compound & case & method & remark & Bader charge of Sr [e] & total magnetisation [Bohr magnetons] \\
\hline
extra Sr atom in methyl-doped organosilicate glass (SiCOH) at one CH3 to three Si & charge +1, mean over cells' lowest sites & r²SCAN & the glass is a bond-switching model & 1.55 & 1 \\